Simulation summary

F on O's site in amorphous In-Zn oxide (In:Zn = 2:1), at an O site originally bonded to In at 2.05 Å, In at 2.11 Å, In at 2.13 Å | HISS (remark: a learned potential made the glass; not checked against measurements; one site in one model; includes a lasting rearrangement of the glass) | Fermi level, counted upwards from the conduction band minimum, at which the ion takes two electrons and parts into a neutral O vacancy and a distant ion (charge +1): 0.58 eV
gas-phase ligand exchange Rh(EtCp)(chd) + AlCl3 → Rh(chd)Cl + Al(EtCp)Cl2, chd: 1,3-cyclohexadiene | PW6B95-D3(BJ)//ωB97X-D3(BJ) (remark: not checked against measurements) | molar reaction enthalpy ΔrH at T = 298 K: 124.6 kJ mol⁻¹
the reaction cyclo[C(CH2CH3)(O)CHCHCHCH]* → cyclo[C(CH2CH3)(O)CHCCHCH]* + H* on Ir(100) | r2SCAN+rVV10//rev-vdW-DF2 (remark: not checked against measurements) | reaction energy with each species adsorbed separately: 0.24 eV
aqueous oxidation of the Si-H bond of SiH-H on an edge of a ten-atom cage cut from silicon and capped with H, as on a (100) face (a cluster model of silicon) by H2O2 with F⁻, stepwise oxidation mechanism, with 3 additional explicit waters, etchant as a preformed complex at 1 M | ωB97M-V/SMD//B3LYP-D4 (remark: this method missed its lab check) | electronic energy ΔE of the prereaction complex referenced to the free reactants: -23.8 kJ mol⁻¹ | ΔE_elec of TS1 (Si–O formation, 2 H transfers) vs. separated reactants: 36.5 kJ mol⁻¹ | ΔEel(separated reactants → intermediate adduct): 20.3 kJ mol⁻¹ | electronic energy of the second transition state relative to the separated reactants, H-O forms, Si-H breaks, O-O breaks and H transfer: 82.9 kJ mol⁻¹ | electronic energy of the post-reactive complex measured from the reactants at infinite separation: -455.3 kJ mol⁻¹
elementary step HCOOH* → COOH* + H* on EtCp-covered Rh(111) (1.9 EtCp nm⁻²), slab area 1.57 × 10⁻¹⁴ cm² per cell | harmonic transition-state theory on r2SCAN+rVV10//rev-vdW-DF2 (remark: the same calculation in rev-vdW-DF2 missed its lab check on clean surfaces' barriers; the slab's lower magnetic state isn't used) | log10 kf(200 °C) in s⁻¹: 8.8 | log10 kf(300 °C) in s⁻¹: 9.5 | log10 kf(400 °C) in s⁻¹: 10.0 | log10 of the reverse rate constant in s⁻¹ at 300 °C, per site at unit coverages: 1.9
single adatom of F on a one-layer-thick WS2 sheet | transition-state theory on rev-vdW-DF2 with r2SCAN+rVV10's prefactor (remark: the same calculation in r2SCAN+rVV10 missed its lab check on barriers) | hopping rate per path in the easiest direction at 25 °C: 3.7e+06 s⁻¹ | hopping rate per path in the easiest direction at 100 °C: 6.3e+07 s⁻¹ | hopping rate per path in the easiest direction at 250 °C: 1.6e+09 s⁻¹ | hopping rate per path in the easiest direction at 400 °C: 9.6e+09 s⁻¹
a-In-Ga-O (cation ratio In:Ga = 1:2), O atom (bonded to 1 In and 2 Ga; 3.69 Å from the defect) at an O vacancy (charge 0; the missing O was bonded to 3 Ga; nearest metals Ga at 1.6 Å, Ga at 1.7 Å, Ga at 2.3 Å, Ga at 2.9 Å and Ga at 3.1 Å) | r2SCAN (remark: such values missed their lab check; a learned potential made the glass; the sign means little, as η is near 1) | electric quadrupole coupling constant C_Q of the O-17 nucleus: 4.64 MHz | EFG asymmetry parameter η: 0.94
glassy Hf2Si2O5N2, one H2 molecule, at one cell's bottleneck, in a ring of 3 Hf, 2 Si, 2 N and 3 O atoms, centred 1.61 Å from the nearest atom of the undisturbed glass, closest contact H to O 1.75 Å | rev-vdW-DF2 on r2SCAN+rVV10 geometries (remark: not checked against measurements; a learned potential made the glass) | ETS − E_gas for permeation (TS: highest point of the easiest path through the glass, gas: free-gas reference state): 1.08 eV | diffusion barrier (highest point on the lowest-barrier path through the glass, relative to the lowest-energy site): 1.10 eV
CoAl (Pm-3m, cubic), Br_{i}, HBr and H2 partial pressures of 1 bar each, compound formation neglected | PBEsol on rescaled r2SCAN geometries (remark: not checked against measurements; run without spin, though r2SCAN would give the crystal moments; the small cell strains the interstitial, raising its energy) | log10 of the bromine solubility (atoms per host atom) at 100 °C: -137.2 | log10 of the bromine solubility (atoms per host atom) at 400 °C: -78.3 | log10 of the bromine solubility (atoms per host atom) at 800 °C: -50.9
the reaction CH3OH* → CH3* + OH* on Ru(10-15) precovered with 8.9 O per nm², 1.35 nm² cell | r2SCAN+rVV10//rev-vdW-DF2 (remark: not checked against measurements; the layer rearranges into a higher form than its reference, and a lower one may exist; the search may have missed a lower arrangement of the layer) | reaction energy with each species adsorbed separately: -0.04 eV
an O vacancy near the interface of amorphous SiO2 on β-Ga2O3(-201), 0.9 Å into the β-Ga2O3 from interface 2, at a site bonded to 3 Ga | HISS (remark: one site in one model; not converged with the cell's size; the same calculation in HSE06 missed its lab check) | charge transition level (CTL) +2/0 with the β-Ga2O3 VBM set to zero: 3.12 eV
WH3(O)F + AlH3 → WH4(O) + AlH2F (gas-phase ligand exchange) | ωB97X-D3(BJ) | length of the reacting W–F bond in the first reactant: 1.87 Å | Mayer's bond order for the reacting tungsten-fluorine bond in the first-listed reactant: 0.95 | W Hirshfeld charge (first reactant): 0.67 e | reacting Al-H bond distance in reactant 2: 1.59 Å | Mayer bond order in reactant 2 of the Al–H bond involved in the reaction: 0.95 | Al Hirshfeld charge (reactant 2): 0.49 e